Simulation summary

At the r²SCAN level, Nb2Co5Ir in Amm2 shows a net magnetization of 0.0 μ_B/atom.
At the r²SCAN level, β-LaSc3(BO3)4 in R32 shows an average net Bader charge per La atom of 2.26 e, an average net Bader charge per Sc atom of 2.18 e, an average net Bader charge per B atom of 2.42 e and an average net Bader charge per O atom of -1.54 e.
According to r2SCAN shifted to the HSE06 gap, Ga2Ge2O7 in C2/m has an energy at which direct absorption first reaches 1 per micrometre of 4.79 eV, a calculated E$_{onset}$ − E$_g$ of 0.33 eV, an energy at which direct absorption first reaches 10 per micrometre of 5.83 eV, an optical absorption coefficient for vertical transitions at a wavelength of 589 nm of 0.00 per μm and an ideal solar conversion efficiency of a 0.5 micron thick PV cell without phonon-assisted absorption of 0.0 %.
At the r2SCAN+rVV10 level, Cs$_2$CuAmCl$_6$ in Fm$\bar{3}$m, No. 225 shows a Cu quadrupolar coupling constant C$_Q$ (absolute value) of 2.50 MHz, a max. NQR freq. (Cu) of 1.25 MHz, an electric field gradient V$_{zz}$ at Cl of 6.93 ×10²¹ V/m², a η of the EFG at Cl of 0.04, a Cl quadrupolar coupling constant C$_Q$ (absolute value) of 13.7 MHz and a max. NQR freq. (Cl) of 6.85 MHz.
According to r²SCAN, CsGdCu$_2$P$_2$ in P$\bar{3}$m1, No. 164 has a heat of formation of -0.8 eV per atom.
At the r²SCAN level, Y$_3$Co$_2$Ag in P4/mmm, No. 123 shows a volume of 21 Å³/atom.
According to r²SCAN, IrLi$_{2}$NaCl$_{6}$ in R3 has a calculated band gap E$_g$ of 2.5 eV.
At the r²SCAN level, Ba$_3$CaSn$_3$ in Cmcm, No. 63 shows an elastic modulus c$_{11}$ of 63.4 GPa, an elastic modulus c$_{12}$ of 21.5 GPa, an elastic modulus c$_{13}$ of 15.9 GPa, an elastic modulus c$_{22}$ of 41.7 GPa, an elastic modulus c$_{23}$ of 15.9 GPa and an elastic modulus c$_{33}$ of 55.9 GPa.
According to r2SCAN+rVV10, RbMnThS$_3$ in Cmcm, No. 63 has a magnetization of 0.29 T and a spin polarization ratio at the Fermi level of -100 %.
According to r2SCAN+U shifted to the HSE06 gap, TlW$_2$MoO$_8$ in P$\bar{3}$m1, No. 164 has a RI (long-wavelength limit) of 2.05, an ion-clamped dielectric constant of 4.19, a refractive index at 589 nm of 2.15, a birefringence in the long-wavelength limit of 0.006, a Δn at 589 nm of 0.030 and a ν$_d$ of 12.
According to r2SCAN shifted to the HSE06 gap, GaS$_2$BrO$_8$ in C2/m, No. 12 has an index of refraction along b at a wavelength of 589 nm of 1.58, a principal index of refraction at λ = 589 nm with vibration direction 23° from c of 1.59 and a refractive index n at 37° from [100] (λ = 589 nm) of 1.87.
At the r²SCAN level, CaMgSi2 in Pnma shows a heat of formation of -0.4 eV per atom.
At the r2SCAN+rVV10 level, C14H17N3O2 in P-1 shows an electron effective mass in a direction tilted 10 degrees from the perpendicular to the ab plane of 12 m₀ and an electron effective mass at 20° from the normal to the ac plane of 16 m₀.
According to r2SCAN+U shifted to the HSE06 gap, CrSnMoO$_6$ in P4$_2$nm, No. 102 has a calculated E$_{onset}$ − E$_g$ of 0.03 eV, an energy at which direct absorption first reaches 10 per micrometre of 2.54 eV, an optical absorption coefficient for vertical transitions at a wavelength of 589 nm of 4.3 per μm and an ideal solar conversion efficiency of a 0.5 micron thick PV cell without phonon-assisted absorption of 24.6 %.
According to r2SCAN+rVV10, C9H18N4O6 in P1 has an avg. Bader vol. (C) of 6.5 Å^3, an avg. Bader vol. (H) of 4.4 Å^3, an avg. Bader vol. (O) of 16.8 Å^3 and an avg. Bader vol. (N) of 14.2 Å^3.
At the r2SCAN+U level, CuMgPu$_2$O$_8$ in Cmmm, No. 65 shows a magnitude of the Cu spin magnetic moment with spin-orbit coupling of 0.62 Bohr magnetons and a magnitude of the Pu spin magnetic moment with spin-orbit coupling of 1.78 Bohr magnetons.